Calculated properties

Within DFT-PBE, cubic Ni2GaSn3 [Fd-3m] is found to have a cell parameter a of 12.18 Å.